With DFT (PBEsol), we obtain for randomly placed interstitial C atoms in CoSi (P213) (3.1 per 100 lattice sites, begun with parallel moments) (remark: the interstitials may not be on their most stable site) a shortest distance from C to the nearest C of 2.43 Å, a shortest distance from C to the nearest Co of 1.82 Å, a shortest distance from C to the nearest Si of 1.84 Å, a shortest distance from Co to the nearest Co of 2.41 Å, a shortest distance from Co to the nearest Si of 2.19 Å and a shortest distance from Si to the nearest Si of 2.53 Å.